When InGa3As2Sb2 in Pm (+1.12% shear strain between [001] and [010]) is calculated with GGA-PBE, the strain energy per atom is 0.336 meV/atom and the shearing stress (τ) is 0.339 GPa.
When orthorhombic CsTlBrF<sub>2</sub> in Imm2 (uniaxial [001] strain of -1%) is calculated with MACE-MPA-0+D3(BJ) (machine-learned potential), the strain energy per atom is 0.125 meV/atom and the σ<sub>uniaxial</sub> (tensile > 0) is -0.153 GPa.
When orthorhombic AgAlO<sub>2</sub> in Pna2<sub>1</sub> (-1.2% isotropic strain within the (010) plane) is calculated with MACE-MPA-0 (machine-learned potential), the strain energy per atom is 1.404 meV/atom and the mean biaxial stress (tension positive) is -1.416 GPa.
We ran GGA-PBE on tetragonal Sr<sub>3</sub>NbTi<sub>2</sub>O<sub>9</sub> in P4/mmm (-4.5% isotropic strain within the (001) plane) and found that its strain energy per atom is 67.93 meV/atom and its mean biaxial stress (tension positive) is -20.84 GPa.
We ran GFN1-xTB (tight binding) on monoclinic InGa<sub>5</sub>P<sub>3</sub>As<sub>3</sub> in Pm (uniaxial [001] strain of +1%) and found that its strain energy per atom is 0.634 meV/atom and its σ<sub>uniaxial</sub> (tensile > 0) is 0.872 GPa.
We ran GGA-PBEsol on hexagonal HfSiC<sub>2</sub> in P6<sub>3</sub>mc (under biaxial strain of -2.25% in the (0001) plane, other dimensions fixed) and found that its strain energy per atom is 17.22 meV/atom and its mean biaxial stress (tension positive) is -9.731 GPa.
When monoclinic SnGeSiN<sub>4</sub> in Pm (+1.5% isotropic strain within the (100) plane) is calculated with GGA-PBE, the strain energy per atom is 4.815 meV/atom and the mean biaxial stress (tension positive) is 3.971 GPa.
When monoclinic Sc<sub>3</sub>InAl<sub>2</sub>N<sub>6</sub> in Cm (-1.5% isotropic strain within the (001) plane) is calculated with GGA-PBEsol, the strain energy per atom is 7.710 meV/atom and the mean biaxial stress (tension positive) is -8.072 GPa.
When Al4P3As in I-42m (-0.5% biaxial strain in the (001) plane) is calculated with MACE-MPA-0 (machine-learned potential), the strain energy per atom is 0.387 meV/atom and the mean biaxial stress (tension positive) is -0.584 GPa.
We ran PET-OMat-S (machine-learned potential) on rhombohedral In<sub>4</sub>PAsSb<sub>2</sub> in R3m (shear strain of +4.5% between the [1-100] and [0001] directions) and found that its strain energy per atom is 3.908 meV/atom and its shearing stress (τ) is 0.873 GPa.
When rhombohedral CoCu<sub>5</sub>Sn<sub>6</sub> in R-3 (+3% isotropic strain within the (0001) plane) is calculated with SevenNet-l3i5 (machine-learned potential), the strain energy per atom is 12.29 meV/atom and the mean biaxial stress (tension positive) is 3.499 GPa.
When trigonal CdHgTe<sub>2</sub> in P3m1 (uniaxial [11-20] strain of +1%) is calculated with PET-OMAD-S (machine-learned potential), the strain energy per atom is 0.334 meV/atom and the σ<sub>uniaxial</sub> (tensile > 0) is 0.322 GPa.
When tetragonal CdHg<sub>4</sub>Te<sub>5</sub> in I-4m2 (+1.5% isotropic strain within the (100) plane) is calculated with GGA-PBE, the strain energy per atom is 2.860 meV/atom and the mean biaxial stress (tension positive) is 0.859 GPa.
When orthorhombic ZnGeN<sub>2</sub> in Pna2<sub>1</sub> (-2.4% isotropic strain within the (001) plane) is calculated with GGA-PBE (remark: doubtful), the strain energy per atom is 16.68 meV/atom.
When tetragonal Ta<sub>3</sub>W<sub>2</sub>C<sub>5</sub> in I4/mmm (under biaxial strain of +1.6% in the (001) plane, other dimensions fixed) is calculated with PET-OMAD-S (machine-learned potential), the strain energy per atom is 13.21 meV/atom and the mean biaxial stress (tension positive) is 11.86 GPa.
We ran GGA-PBE on tetragonal YSc<sub>2</sub>InN<sub>4</sub> in I-4m2 (-1.2% isotropic strain within the (110) plane) and found that its strain energy per atom is 4.629 meV/atom and its mean biaxial stress (tension positive) is -4.732 GPa.
We ran PET-OMat-S (machine-learned potential) on Hf4NbN5 in I4/mmm (-1.2% biaxial strain in the (100) plane) and found that its strain energy per atom is 4.763 meV/atom and its mean biaxial stress (tension positive) is -5.567 GPa.
We ran DFT-LDA on CuPt-ordered InAlP<sub>2</sub> in R3m (uniaxial [11-20] strain of +1.5%) (remark: doubtful: it includes the strain energy of another functional's geometry) and found that its strain energy per atom is 5.487 meV/atom.
We ran PBE+D3(BJ) on trigonal Hg<sub>2</sub>SSe in P3m1 (under biaxial strain of +2.4% in the (0001) plane, other dimensions fixed) and found that its strain energy per atom is 10.45 meV/atom and its mean biaxial stress (tension positive) is 2.424 GPa.
When cubic K<sub>2</sub>Te in Fm-3m (shear strain of +3.6% between the [001] and [110] directions) is calculated with SCAN, the strain energy per atom is 1.281 meV/atom and the shearing stress (τ) is 0.251 GPa.
We ran GGA-PBEsol on tetragonal GeSiO<sub>4</sub> in I4<sub>1</sub>md (under uniaxial strain of +2.25% in the [001] direction, other dimensions fixed) (remark: doubtful) and found that its strain energy per atom is 7.685 meV/atom.
When GaAlN2 in P3m1 (+3% biaxial strain in the (0001) plane) is calculated with PBE+D3(BJ) (remark: doubtful: it includes the strain energy of another functional's geometry), the strain energy per atom is 21.86 meV/atom.
We ran EAM (force field) on cubic NiTa<sub>2</sub> in Fm-3m (uniaxial [001] strain of -0.8%) and found that its strain energy per atom is -0.001 meV/atom and its σ<sub>uniaxial</sub> (tensile > 0) is -0.017 GPa.
When hexagonal TlGaSeTe in P-6m2 (+1.5% isotropic strain within the (0001) plane) is calculated with PBE+D3(BJ), the strain energy per atom is 2.741 meV/atom and the mean biaxial stress (tension positive) is 0.989 GPa.